With RPBE, we obtain for a 2D slab of molybdenum rhenium sulfide MoReS4 an electron work function of 4.40 eV. With DFT (LDA), we obtain for a 2D slab of palladium tantalum niobium sulfide PdTaNbS6 an electron work function of 5.77 eV. Calculations on a sheet of WReS3Se with DFT (r2SCAN) (remark: doubtful) yield an electron work function of 4.55 eV. Calculations on a sheet of HfTaSe2Te2 with DFT (r2SCAN) (remark: doubtful) yield an electron work function of 4.43 eV. With DFT-PBE, we obtain for a 2D slab of TiWSe3Te (biaxial strain ε∥ = +0.75%) (remark: doubtful) an electron work function of 5.47 eV. With MS2, we obtain for a 2D slab of BiInPBr an electron work function of 4.85 eV. With vdW-DF-cx, we obtain for a sheet of PdTiMoSe6 (+2.4% biaxial strain in its plane) (remark: doubtful) an electron work function of 5.54 eV. Calculations on a 2D slab of ordered Sn0.5Si0.5STe0.25Se0.75 with DFT-PBE (remark: doubtful) yield an electron work function of 5.17 eV. With DFT (LDA), we obtain for a 2D slab of ordered SnSe1.5Te0.5 (in the W2Se3Te lattice) (remark: doubtful) an electron work function of 5.28 eV. With DFT (LDA), we obtain for a 2D slab of ZrSeTe (uniaxial ΔL/L0 = -2% along the in-plane direction orthogonal to a shortest lattice vector) (remark: doubtful) an electron work function of 5.11 eV. With DFT-PBE, we obtain for a 2D slab of VSSe an electron work function of 5.18 eV. With DFT (r2SCAN), we obtain for a 2D slab of tantalum tungsten sulfide TaWS4 an electron work function of 5.97 eV. Calculations on a 2D slab of SnHfSSe3 (biaxial strain ε∥ = -1.5%) with DFT-PBEsol yield an electron work function of 5.69 eV. With DFT-PBEsol, we obtain for a 2D slab of vanadium selenide VSe2 (biaxial strain ε∥ = +1%) (remark: not the ground state) an electron work function of 5.06 eV. Calculations on a 2D slab of WHfS2Se2 with DFT (r2SCAN) yield an electron work function of 5.17 eV. With DFT-PBEsol, we obtain for a 2D slab of tungsten zirconium sulfide WZrS4 an electron work function of 6.08 eV. With WC, we obtain for a 2D slab of cadmium nickel titanium telluride CdNiTiTe4 (biaxial strain ε∥ = +1%) (remark: doubtful) an electron work function of 4.67 eV. Calculations on a 2D slab of Ta2PdS5Se (uniaxial strain of +3% parallel to the shortest primitive vector, no Poisson relaxation) with PW91 (remark: doubtful) yield an electron work function of 5.62 eV. Calculations on a 2D slab of niobium molybdenum telluride NbMoTe4 with DFT-PBE yield an electron work function of 5.01 eV. Calculations on a 2D slab of niobium tungsten telluride NbWTe4 (biaxial strain ε∥ = -1.5%) with DFT-PBE yield an electron work function of 4.88 eV. With PBE+SOC, we obtain for a 2D slab of Pt2OTe (remark: doubtful) an electron work function of 4.43 eV. Calculations on a sheet of WTe2 (+3% uniaxial strain in its plane, at right angles to a shortest lattice vector) with DFT-PBEsol yield an electron work function of 4.38 eV. With DFT-PBEsol, we obtain for a sheet of Nb2W2S4Te3Se (remark: doubtful) an electron work function of 5.62 eV. With DFT-PBEsol, we obtain for a 2D slab of tungsten sulfide WS2 (uniaxial strain of +6% parallel to the shortest primitive vector, no Poisson relaxation) an electron work function of 5.79 eV. With DFT-PBEsol, we obtain for a sheet of NbTeSe an electron work function of 5.13 eV. With DFT-PBEsol, we obtain for a sheet of Ni2SeTe (+2.4% uniaxial strain along a shortest lattice vector, other dimensions held) (remark: doubtful) an electron work function of 4.91 eV. With DFT-PBEsol, we obtain for a 2D slab of niobium sulfide NbS2 an electron work function of 6.08 eV. With DFT-PBE, we obtain for a 2D slab of copper oxide CuO an electron work function of 4.91 eV. Calculations on a sheet of TiMoTe4 with DFT-PBE (remark: doubtful) yield an electron work function of 5.10 eV. With DFT-PBEsol, we obtain for a 2D slab of PbGeCTe (remark: doubtful) an electron work function of 3.31 eV. With DFT-PBEsol, we obtain for a 2D slab of CdSiSeTe2 (ΔL/L0 = +1% along the in-plane direction orthogonal to a shortest lattice vector, other dimensions clamped) (remark: doubtful) an electron work function of 4.78 eV. Calculations on a sheet of Ge2MnSe4 with DFT-PBEsol (remark: doubtful) yield an electron work function of 5.22 eV.